We ran PBEsol on Pt-site Au (AuPt) in L12 AgPt3 (1 out of 24) and found that its ΔE_sub is 0.17 eV. We ran optB88-vdW on orthorhombic In3HgZn2Ba6 [Immm] (remark: doubtful: it includes the strain energy of another functional's geometry) and found that its E_f is -0.42 eV per atom. We ran HSEsol on an orthorhombic SnAuCa4N2(010) slab [Amm2] (3.5 Å thick film) (remark: doubtful: it includes the strain energy of another functional's geometry) and found that its specific surface energy is 0.93 J/m2. We ran GW (G0W0 from r2SCAN) on monoclinic PdTe2O5 [C2/c] and found that its calculated width of the largest electronic gap close to E_F is 2.382 eV and its calculated energy separation between the highest filled and lowest empty states is 2.382 eV. We ran r2SCAN on a hexagonal Al3PdZr2(10-10) slab [P6_3/mmc] (13.9 Å thick film) and found that its electron work function is 3.74 eV. When a triclinic AgBaF5(010) slab [P-1] (13.5 Å thick film) is calculated with HISS, the calculated band gap is 3.98 eV. When tetragonal Ni4Pd4Co [I4/mmm] is calculated with r2SCAN, the net spin moment is 0.73 Bohr magnetons per atom. We ran r2SCAN on Sn substituting for Sb (site 2 of 2) in CsNaMg2Sb2 [P4mm] (1 in 8) and found that its calculated energy separation between the highest filled and lowest empty states is 0.000 eV. We ran r2SCAN+rVV10 on CaPdGa2Ge [I4mm] and found that its density of states N(E) averaged over approximately E_F ± 0.4 eV is 0.281 states/eV per atom. When the (100) surface of Y2Pd2In [P4/mbm] (15.3 Å film) is calculated with PBEsol, the electron work function is 3.30 eV. When a rhombohedral Pd3S2(10-11) slab [R32] (8.7 Å thick film) is calculated with MACE-MPA-0 (machine-learned potential), the specific surface energy is 0.33 J/m2. When a rhombohedral ordered Mg0.25Zn0.75Rh(11-20) slab [R-3m] (6.4 Å thick film) is calculated with r2SCAN, the specific surface energy is 1.84 J/m2.